First-principles data

When Cd-doped wurtzite ZnO with Cd on 8.33% of cation sites ((0001) epitaxial film, -3% biaxial strain, alloy modeled by one Zn$_{44}$Cd$_{4}$O$_{48}$ SQS, polarization reversal of 48 formula units along the lowest path found without constraints) is calculated with DFT (r2SCAN) (remark: not checked against measurements), the polarization reversal barrier is 68.6 meV per formula unit.